DFT results

PET-MAD-S 1.6 (machine-learned potential) run on ordered GaSb₀.₂₅P₀.₇₅ (P4̄3m) finished: E_mix (ref. GaP and GaSb, both F4̄3m) = 66.12 meV/atom
MS-PBEl run on Ga2SbP (P-4m2) finished: E_mix (ref. GaP and GaSb, both F4̄3m) = 76.63 meV/atom
DFT-HSE06 run on ordered GaSb₀.₁₂₅P₀.₈₇₅ (F4̄3m) (remark: doubtful: it includes the strain energy of another functional's geometry) finished: E_mix (ref. GaP and GaSb, both F4̄3m) = 43.42 meV/atom